{"compound": "rhombohedral arsenic", "method": "PBE+D3(BJ)", "calculated band gap [eV]": 0.0, "measured": "As (grey amorphous): band gap = 1.2 eV (300 K)"}